Calculations on an In atom (bonded to 6 O; 2.24 Å from the defect) at an O vacancy (charge +2; the missing O was bonded to 1 In and 2 Ga; nearest metals Ga at 1.7 Å, Ga at 1.9 Å, In at 2.2 Å, In at 3.2 Å and Ga at 3.5 Å) in amorphous In-Ga-O with In:Ga = 1:2 with DFT (r2SCAN) (remark: not checked against measurements; a learned potential made the glass; without the cell's charged background, about 0.2 eV higher per unit of positive charge; with the core hole its sign may differ) yield an initial-state In 1s binding-energy shift (relative to its element's mean in the defect-free film) of -0.14 eV and an initial-state In 1s binding-energy shift (relative to the same atom without the defect) of 0.15 eV. Calculations on the reaction O-GaMe2* + H2O → O-GaMe(OH)* + CH4 (co-reactant's ligand exchange; following O-H* + GaMe3 → O-GaMe2* + CH4; the grafted Ga is bonded to one O and one OH of the surface) on α-cristobalite SiO2(101) with 4.9 Q3 silanols (single Si-OH) per nm² (surface supercell of 1.63 nm²) with r2SCAN+rVV10 (remark: this method missed its lab check on barriers) yield an activation barrier (from the adsorbed state) of 1.16 eV, a transition-state energy (relative to the separated reactants) of 0.28 eV and a reverse barrier (from the adsorbed products) of 1.06 eV.